{"compound": "AlGa5P4Sb2", "space_group": "Pmm2, #25", "system": "-1.5% (001) biaxial strain", "method": "PBEsol", "energy difference ΔE with respect to the unstrained lattice [meV atom⁻¹]": 3.833, "avg. in-plane stress (+ = tension) [GPa]": -1.837}
{"compound": "ZnRuBa2O6", "space_group": "Fm-3m, #225", "method": "CHGNet 0.3.0 (machine-learned potential)", "remark": "not the ground state", "V/N [Å^3/atom]": 14}
{"compound": "V3Ti2C4", "space_group": "C2/m, #12", "system": "at 8 gigapascals", "method": "HSE06", "V/N [Å^3/atom]": 10}
{"compound": "chalcopyrite BeGeN2", "method": "PBEsol", "V/N [Å^3/atom]": 9}
{"compound": "AlNiFeTi", "space_group": "F-43m, #216", "system": "+1.5% (001) biaxial strain", "method": "EAM (force field)", "lowest optical-branch frequency at the BZ center (negative for an imaginary mode) [1/cm]": 182.3}
{"compound": "Sc2BaS2Se2", "space_group": "Cccm, #66", "method": "HSE06", "computed minimum vertical band gap [eV]": 3.481}
{"compound": "AsCl2Br", "space_group": "P1, #1", "method": "HSE06+D3(BJ)", "computed bandgap energy [eV]": 3.7}
{"compound": "B7NAs6", "space_group": "R3, #146", "method": "GW (G0W0 from r2SCAN)", "computed bandgap energy [eV]": 2.3}